compound	space group	system	functional	remark	result
CaMg7Si4	No. 215	Bi at the Mg position (site 1 of 3), sublattice concentration 1/14	PBEsol	doubtful: it includes the strain energy of another functional's geometry	substitution energy E_sub 1.3 eV
Nb2S3Se	P3m1	neutral Se vacancy (site 2 of 2), 36-atom cell	PBE+D3(BJ)	-	average outward movement of the atoms coordinating the defect site 0.176 Å; maximum host-atom displacement 0.529 Å